Computed values

Sn2Pd3RhLa2 (space group P3m1, no. 156) / r²SCAN / electrons per atom (filled shells, Pd 4d): 9.3 / band centre from the Fermi level (filled shells, Pd 4d): -3.24 eV / electrons per atom (filled shells, Sn 5s): 1.3 / band centre from the Fermi level (filled shells, Sn 5s): -7.93 eV / electrons per atom (filled shells, Sn 5p): 2.7 / band centre from the Fermi level (filled shells, Sn 5p): -2.90 eV